ScOsGe (space group P-62m), Si substituting for Ge (next to 6 Os and 3 Sc), 1 in 9
functional: LDA
density of electronic states g(E) within roughly 0.4 eV on either side of the Fermi level: 0.293 states/eV per atom

TaNb7P8 (space group Cmm2), O substituting for P (site 3 of 5), 12.5% O
functional: WC
density of electronic states g(E) within roughly 0.4 eV on either side of the Fermi level: 0.356 states/eV per atom

Ba2Pd4InSn3 (space group P-4m2)
functional: GGA-PBEsol
density of electronic states g(E) within roughly 0.4 eV on either side of the Fermi level: 0.597 states/eV per atom

ZnPtRu3 (space group C2/c)
functional: GGA-PBEsol
density of electronic states g(E) within roughly 0.4 eV on either side of the Fermi level: 0.946 states/eV per atom
Hill shear modulus: 128.2 GPa
VRH Young's modulus: 333.6 GPa
ω_max(Γ) of the simulation cell: 241.4 cm^-1
Poisson's ratio (Hill): 0.300
aggregate compressional wave velocity VP: 5.724 km s⁻¹

MgY4Ga3 (space group P4/mmm)
functional: LDA
density of electronic states g(E) within roughly 0.4 eV on either side of the Fermi level: 0.592 states/eV per atom

Ni (space group Fm-3m), Cr substituting for Ni, 1 in 27
functional: r2SCAN+rVV10
density of electronic states g(E) within roughly 0.4 eV on either side of the Fermi level: 1.176 states/eV per atom
spin polarization P close to the Fermi level: -58.78 %
maximum local spin moment: 2.542 μB

AlCuAgSc (space group F-43m)
functional: AM05
density of electronic states g(E) within roughly 0.4 eV on either side of the Fermi level: 0.408 states/eV per atom

SnIn3Zn4Ba2 (space group C222), Co(Zn) defect (site 2 of 3), 1 out of 12
functional: r²SCAN
density of electronic states g(E) within roughly 0.4 eV on either side of the Fermi level: 0.423 states/eV per atom
spin polarization P close to the Fermi level: -0.53 %
maximum local spin moment: 1.969 μB

V3B3C (space group Cmcm)
functional: optB88-vdW
density of electronic states g(E) within roughly 0.4 eV on either side of the Fermi level: 0.424 states/eV per atom

GaCr3C2 (space group P6_3/mmc)
functional: BEEF-vdW
density of electronic states g(E) within roughly 0.4 eV on either side of the Fermi level: 0.844 states/eV per atom
spin polarization P close to the Fermi level: 33.99 %
maximum local spin moment: 1.462 μB

TiTa2C2Si (space group I4mm)
functional: GGA-PBEsol
density of electronic states g(E) within roughly 0.4 eV on either side of the Fermi level: 0.324 states/eV per atom

GaAlNP (space group P-4m2), C substituting for N, 1 in 8
functional: LDA
density of electronic states g(E) within roughly 0.4 eV on either side of the Fermi level: 0.183 states/eV per atom

Hf2CoAl3 (space group P63/mmc), neutral B interstitial, 36-atom cell
functional: HSE06
density of electronic states g(E) within roughly 0.4 eV on either side of the Fermi level: 0.386 states/eV per atom
spin polarization P close to the Fermi level: 9.64 %
total magnetic moment per cell: 10.22 μB
maximum local spin moment: 1.711 μB

AuY8Ge5 (space group I-4)
functional: HSE06
density of electronic states g(E) within roughly 0.4 eV on either side of the Fermi level: 0.396 states/eV per atom

LaNiO3 (space group R-3c), Bi substituting for Ni, 1 in 8
functional: GGA-PBEsol
density of electronic states g(E) within roughly 0.4 eV on either side of the Fermi level: 0.336 states/eV per atom

BaRhAl6 (space group P4/mmm), neutral Al vacancy (next to 3 Al and 2 Rh), 32-atom cell
functional: GGA-PBEsol
density of electronic states g(E) within roughly 0.4 eV on either side of the Fermi level: 0.436 states/eV per atom

Sr2Cu4SnGe3 (space group P-4m2)
functional: r2SCAN+D3(BJ)-ATM
density of electronic states g(E) within roughly 0.4 eV on either side of the Fermi level: 0.394 states/eV per atom

Pd2CaGeSi (space group P4/nmm), neutral V(Pd) defect (5-fold site), calculated in a cell of 30 atoms
functional: HISS
density of electronic states g(E) within roughly 0.4 eV on either side of the Fermi level: 0.354 states/eV per atom

FeMnGe (space group P31m), Pb(Ge) defect (next to 6 Fe and 3 Mn), 1 out of 9
functional: LDA
density of electronic states g(E) within roughly 0.4 eV on either side of the Fermi level: 0.891 states/eV per atom
spin polarization P close to the Fermi level: -17.23 %
maximum local spin moment: 2.898 μB

CuPt8Y3 (space group Cm)
functional: MS-PBEl
density of electronic states g(E) within roughly 0.4 eV on either side of the Fermi level: 0.567 states/eV per atom

Al2TiSrBa2O9 (space group P-3m1)
functional: r²SCAN
remark: doubtful: the average over energy may be far from the value at the Fermi level itself, and can even change the other way
density of electronic states g(E) within roughly 0.4 eV on either side of the Fermi level: 0.670 states/eV per atom

CaRhN (space group P42/mmc), Ir substituting for Rh, 1 in 8
functional: GGA-PBEsol
density of electronic states g(E) within roughly 0.4 eV on either side of the Fermi level: 0.412 states/eV per atom

Mn3CrHf2 (space group R-3m)
functional: r²SCAN
remark: doubtful
density of electronic states g(E) within roughly 0.4 eV on either side of the Fermi level: 0.675 states/eV per atom
spin polarization P close to the Fermi level: -3.52 %
maximum local spin moment: 2.751 μB

VGe2 (space group I4/mmm), neutral B interstitial, 27-atom cell
functional: r2SCAN+D3(BJ)
density of electronic states g(E) within roughly 0.4 eV on either side of the Fermi level: 0.387 states/eV per atom

PtRh2Fe (space group P4/mmm), neutral Fe(Pt) defect, calculated in a cell of 32 atoms
functional: r2SCAN+rVV10
density of electronic states g(E) within roughly 0.4 eV on either side of the Fermi level: 0.761 states/eV per atom
spin polarization P close to the Fermi level: 4.02 %
total magnetic moment per cell: 37.34 μB
maximum local spin moment: 3.437 μB

Mn2Fe4GeGa (space group Amm2)
functional: r²SCAN
density of electronic states g(E) within roughly 0.4 eV on either side of the Fermi level: 0.738 states/eV per atom
spin polarization P close to the Fermi level: -23.91 %
maximum local spin moment: 2.869 μB

CoFe3Nb2 (space group P6_3/mmc)
functional: r²SCAN
density of electronic states g(E) within roughly 0.4 eV on either side of the Fermi level: 1.025 states/eV per atom
spin polarization P close to the Fermi level: 11.65 %
maximum local spin moment: 2.637 μB

Ag2NiO2 (space group R-3m), N substituting for O, 25% N
functional: WC
density of electronic states g(E) within roughly 0.4 eV on either side of the Fermi level: 0.335 states/eV per atom
spin polarization P close to the Fermi level: 25.64 %
total magnetic moment per cell: 0.464 μB
maximum local spin moment: 0.347 μB

GaIn2Mg6 (space group P-62m), neutral Ga(i) defect, calculated in a cell of 27 atoms
functional: GGA-PBEsol
density of electronic states g(E) within roughly 0.4 eV on either side of the Fermi level: 0.338 states/eV per atom

TaZrSe2Te2 (space group P-3m1), neutral Te(i) defect, calculated in a cell of 24 atoms
functional: r2SCAN+D3(BJ)
density of electronic states g(E) within roughly 0.4 eV on either side of the Fermi level: 0.396 states/eV per atom

Cr4AlB6 (space group Cmmm), Ge substituting for Al, 1 in 4
functional: r2SCAN+rVV10
density of electronic states g(E) within roughly 0.4 eV on either side of the Fermi level: 0.458 states/eV per atom

B2 AlIr, Mo(Ir) defect, with 25% molybdenum
functional: GGA-PBEsol
density of electronic states g(E) within roughly 0.4 eV on either side of the Fermi level: 0.624 states/eV per atom